{"formula": "tetragonal PbCuPF", "sg": "P4/mmm, #123", "xc": "WC", "K0 [GPa]": 68}
{"formula": "zincblende AlAs", "sg": "F-43m, #216", "xc": "PBE+D3(BJ)", "K0 [GPa]": 72, "lab value": "bulk modulus 77 GPa (zincblende)"}
{"formula": "Ti3Ta3Al2C4", "sg": "P3m1", "xc": "MACE-MPA-0 (machine-learned potential)", "K0 [GPa]": 193}
{"formula": "orthorhombic ThTiB4", "sg": "Cmmm, #65", "xc": "DFT-PBEsol", "K0 [GPa]": 211}
{"formula": "LuTaO4", "sg": "P21", "xc": "MACE-MPA-0 (machine-learned potential)", "K0 [GPa]": 191}
{"formula": "cubic Mn3S4", "sg": "Fd-3m, #227", "xc": "PET-OMat-S (machine-learned potential)", "remark": "not the ground state", "K0 [GPa]": 22}
{"formula": "Al4PAs2Sb", "sg": "Pm", "xc": "MACE-MPA-0 (machine-learned potential)", "K0 [GPa]": 76}
{"formula": "Ga3AlP2Sb2", "sg": "P3m1", "xc": "PET-MAD-S 1.6 (machine-learned potential)", "K0 [GPa]": 63}
{"formula": "trigonal AgCuAl", "sg": "P3m1, #156", "xc": "PET-OMat-S (machine-learned potential)", "K0 [GPa]": 107}
{"formula": "orthorhombic MnTiO4", "sg": "Cmmm, #65", "xc": "MACE-MPA-0 (machine-learned potential)", "remark": "not the ground state", "K0 [GPa]": 194}
{"formula": "tetragonal RuCoAl2", "sg": "P4/mmm, #123", "xc": "DFT-PBEsol", "K0 [GPa]": 204}
{"formula": "CdZn3S4", "sg": "P-43m", "case": "on the lattice of CdZn3Se4", "xc": "PET-MAD-S 1.6 (machine-learned potential)", "K0 [GPa]": 36}